First-principles data

Compound & Symmetry & Case & Functional & Remark & Result \\
\hline
HfNb$_3$Si$_4$ & Pmm2 & - & PET-OMAD-S (machine-learned potential) & - & G$_H$ 64.05 GPa; Hill-averaged Young's modulus 169.0 GPa \\
GeBiSbTe₄ & - & atomically thin sheet, +3% uniaxial strain along a shortest lattice vector & DFT-LDA & doubtful & EA 4.43 eV \\
MgO$_8$W$_2$Zn & P2 & - & revPBE & - & computed bandgap 3.15 eV \\
tungsten digermanide & I4/mmm & - & GGA-PBE & without LO-TO splitting & highest-frequency Γ mode without LO–TO splitting 263 1/cm \\